First-principles data

Compound  System  Functional  Remark  NQCC C_Q for ¹⁷O [MHz]
amorphous In-Ga-Zn-O (In:Ga:Zn = 1:4:1)  O atom (bonded to 1 In and 2 Ga at 1.84 to 2.16 Å), defect-free quenched configuration #5  LAK on r2SCAN geometries  such values missed their lab check; a learned potential made the glass  5.74